## Ti3S5Te (P3m1), neutral Ti vacancy (site 3 of 3), 36-atom cell, from the pure elements
r2SCAN+D3(BJ) results
E<sub>f</sub>: 4.42 eV

## YPd<sub>4</sub>Al<sub>3</sub> (No. 166), neutral Al vacancy (7-fold site), 32-atom cell, from the pure elements
HSE06 results
remark: doubtful: it includes the strain energy of another functional's geometry
E<sub>f</sub>: 2.36 eV

## Sc<sub>2</sub>ZrGaN (No. 123), neutral Ga vacancy, 40-atom cell, from the pure elements
PET-MAD-S 1.6 (machine-learned potential) results
E<sub>f</sub>: 3.74 eV

## angelellite (Fe<sub>4</sub>As<sub>2</sub>O<sub>11</sub>), neutral Fe vacancy (site 2 of 2), 34-atom cell, from the pure elements
r2SCAN+rVV10 results
remark: not the ground state; doubtful: it includes the strain energy of another functional's geometry
E<sub>f</sub>: 5.95 eV

## ordered Sc<sub>0.875</sub>Al<sub>0.125</sub>N (No. 10), neutral N vacancy (site 1 of 4), 32-atom cell, from the pure elements
PET-OMat-S (machine-learned potential) results
E<sub>f</sub>: 3.73 eV

## Ca<sub>2</sub>La<sub>2</sub>Ru (No. 123), neutral Ca on the La site, 30-atom cell, from the pure elements
SOGGA results
remark: doubtful: it includes the strain energy of another functional's geometry
E<sub>f</sub>: 0.16 eV

## Cd<sub>2</sub>HgS<sub>3</sub> (No. 156), neutral Hg on the Cd site (site 2 of 2), 24-atom cell, from the pure elements
LDA results
remark: doubtful: it includes the strain energy of another functional's geometry
E<sub>f</sub>: 0.86 eV

## Nb<sub>4</sub>Ir<sub>3</sub>Rh (No. 47), neutral Ir vacancy (next to 2 Ir, 8 Nb and 2 Rh), 32-atom cell, from the pure elements
r2SCAN results
E<sub>f</sub>: 3.34 eV

## LaSc<sub>3</sub>Al<sub>8</sub> (No. 156), neutral Al vacancy (next to 6 Al, 2 La and 4 Sc), 36-atom cell, from the pure elements
r2SCAN results
E<sub>f</sub>: 1.93 eV

## TaRh (No. 129), neutral Ta vacancy, 32-atom cell, Rh-rich
HSE06 results
remark: doubtful: it includes the strain energy of another functional's geometry
E<sub>f</sub>: 2.79 eV

## Ta<sub>3</sub>Mn<sub>7</sub>FeAl (No. 156), neutral Ta vacancy (next to 3 Al, 3 Fe, 9 Mn and 1 Ta), 36-atom cell, from the pure elements
PBEsol results
E<sub>f</sub>: 4.25 eV

## ordered W<sub>0.6875</sub>Mo<sub>0.3125</sub> (No. 6), neutral W vacancy (site 1 of 8), 32-atom cell, W-rich
PBEsol results
remark: doubtful
E<sub>f</sub>: 3.40 eV

## Nb<sub>2</sub>Ru (No. 164), neutral Nb vacancy (next to 3 Nb and 5 Ru), 54-atom cell, Ru-rich
PBEsol results
E<sub>f</sub>: 2.71 eV

## CoNiCu<sub>2</sub> (No. 160), neutral Ni vacancy, 36-atom cell, from the pure elements
SOGGA results
remark: doubtful: it includes the strain energy of another functional's geometry
E<sub>f</sub>: 1.97 eV

## Ge<sub>6</sub>S<sub>3</sub>Se<sub>2</sub>Te (No. 8), neutral Te on the Se site (site 2 of 2), 36-atom cell, from the pure elements
r2SCAN results
remark: doubtful: it includes the strain energy of another functional's geometry
E<sub>f</sub>: 0.61 eV

## Mo<sub>3</sub>VS<sub>6</sub>Se<sub>2</sub> (No. 8), neutral Mo vacancy (next to 2 S and 4 Se), 24-atom cell, from the pure elements
r2SCAN+D3(BJ) results
remark: doubtful: the cell, or its vacuum, may be too small for this result
E<sub>f</sub>: 5.62 eV

## In<sub>5</sub>GaSb<sub>6</sub> (No. 1), neutral Sb vacancy (site 3 of 3), 36-atom cell, from the pure elements
HSE06 results
remark: doubtful: it includes the strain energy of another functional's geometry
E<sub>f</sub>: 2.96 eV

## Sn<sub>3</sub>GeSi<sub>2</sub> (No. 119), neutral Sn interstitial, 30-atom cell, from the pure elements
HSE06 results
remark: doubtful: it includes the strain energy of another functional's geometry
E<sub>f</sub>: 3.37 eV

## Zn8SSe4Te3 (Pm), neutral Te vacancy (site 2 of 3), 32-atom cell, from the pure elements
HSE06 results
remark: doubtful: it includes the strain energy of another functional's geometry
E<sub>f</sub>: 3.04 eV

## ordered GaP<sub>0.625</sub>Sb<sub>0.375</sub> (No. 146), neutral Ga vacancy (next to 2 P and 2 Sb), 32-atom cell, from the pure elements
HSE06 results
remark: doubtful: it includes the strain energy of another functional's geometry
E<sub>f</sub>: 2.29 eV

## Hf7C3 (R-3m), neutral Hf vacancy (site 1 of 4), 30-atom cell, Hf-rich
r2SCAN+SOC results
remark: doubtful: it includes the strain energy of another functional's geometry
E<sub>f</sub>: 3.17 eV

## Ca<sub>2</sub>Ni<sub>3</sub>P<sub>4</sub> (No. 115), neutral P vacancy (3-fold site), 36-atom cell, from the pure elements
PBEsol results
E<sub>f</sub>: 2.18 eV

## ZrTi<sub>2</sub>MoN<sub>2</sub> (No. 10), neutral Ti on the Mo site, 24-atom cell, from the pure elements
MACE-MPA-0 (machine-learned potential) results
E<sub>f</sub>: -1.12 eV

## CaSn<sub>3</sub>Se<sub>4</sub> (No. 65), neutral Sn vacancy (site 2 of 2), 32-atom cell, from the pure elements
PBEsol results
E<sub>f</sub>: 1.11 eV

## Sc4CN (P2/m), neutral Sc vacancy (next to 1 C and 2 N), 24-atom cell, from the pure elements
r2SCAN results
E<sub>f</sub>: 3.08 eV

## ordered Hf<sub>2</sub>In<sub>0.5</sub>Ga<sub>0.5</sub> (No. 124), neutral In on the Ga site, 24-atom cell, from the pure elements
optB88-vdW results
remark: doubtful: it includes the strain energy of another functional's geometry
E<sub>f</sub>: 1.33 eV

## ordered Mg<sub>2</sub>Si<sub>0.25</sub>Ge<sub>0.75</sub> (No. 221), neutral Ge interstitial, 24-atom cell, from the pure elements
LDA results
remark: doubtful: it includes the strain energy of another functional's geometry
E<sub>f</sub>: 1.35 eV

## ZrTi<sub>6</sub>Sn<sub>4</sub> (No. 166), neutral Sn vacancy (10-fold site), 33-atom cell, from the pure elements
r2SCAN results
E<sub>f</sub>: 3.54 eV

## PdCu5Zn6 (Cmmm), neutral Zn vacancy (next to 6 Cu, 2 Pd and 4 Zn), 36-atom cell, from the pure elements
LDA results
remark: doubtful: it includes the strain energy of another functional's geometry
E<sub>f</sub>: 2.02 eV

## ordered W<sub>0.5</sub>Mo<sub>0.5</sub>SeTe, neutral W on the Mo site in a sheet, 36-atom cell, from the pure elements
PET-MAD-S 1.6 (machine-learned potential) results
E<sub>f</sub>: 0.56 eV

## In3GaN4 (R-3m), neutral N vacancy (next to 3 Ga and 3 In), 32-atom cell, from the pure elements
optPBE-vdW results
remark: doubtful
E<sub>f</sub>: 0.98 eV

## Ti5Nb2C6N (P1), neutral Ti vacancy (site 5 of 5), 28-atom cell, from the pure elements
r2SCAN results
E<sub>f</sub>: 7.00 eV